BiSbO4 in Cmmm, +1.6% strain applied along the [001] axis | HSE06@PBE | calculated band gap: 1.7 eV